At the PBEsol level, orthorhombic Al2GaRu2Pt in Cmmm (using the PtNi2GaAl2 cell parameters) shows a density of states at the Fermi level of 0.219 states/eV per atom.
According to revPBE, orthorhombic SnRe2V in Ama2 has a density of states at the Fermi level of 0.838 states/eV per atom.
According to optB86b-vdW, orthorhombic CuPH4 in Cmmm (under 4 GPa pressure) has a density of states at the Fermi level of 0.144 states/eV per atom.
According to WC, hexagonal ordered Sn0.5Ge0.5 in P6_3mc has a density of states at the Fermi level of 0.028 states/eV per atom.
At the LDA level, TiSSe in P-3m1 shows a density of states at the Fermi level of 0.336 states/eV per atom.
At the PBEsol level, VNiCu in Imm2 (-3% uniaxial strain along [001]) (remark: doubtful: the k-mesh, or the interpolation on it, may be too coarse) shows a density of states at the Fermi level of 0.690 states/eV per atom.
At the WC level, monoclinic ordered Zr0.5Ti0.5H2 in C2/m ((001) plane strained biaxially by -3%) shows a density of states at the Fermi level of 0.308 states/eV per atom.
At the AM05 level, simple cubic Sb (under 1 GPa pressure) shows a density of states at the Fermi level of 0.453 states/eV per atom and a mean Fermi velocity of 16.61 10⁵ m/s.
According to PBE, Heusler InNi2Mg ((001) plane strained biaxially by -1.5%) has a density of states at the Fermi level of 0.610 states/eV per atom, a mean Fermi velocity of 5.795 10⁵ m/s, an energy relative to the unstrained cell of 1.241 meV/atom and a mean in-plane stress, positive in tension of -0.925 GPa.
According to r²SCAN+SOC, monoclinic ordered Hf0.5Ti0.5Si in P2_1/m has a density of states at the Fermi level of 0.205 states/eV per atom.
At the PBEsol level, delta′-Ti2N in I41/amd (-1.5% biaxial strain in the (001) plane) shows a density of states at the Fermi level of 0.363 states/eV per atom, an energy relative to the unstrained cell of 8.773 meV/atom and a mean in-plane stress, positive in tension of -8.010 GPa.
According to PBE, NiAs-type SnPt in P6_3/mmc (uniaxial [11-20] strain of -1%) has a density of states at the Fermi level of 0.389 states/eV per atom, a mean Fermi velocity of 9.492 10⁵ m/s, an energy relative to the unstrained cell of 0.196 meV/atom and a uniaxial stress, positive in tension of -0.414 GPa.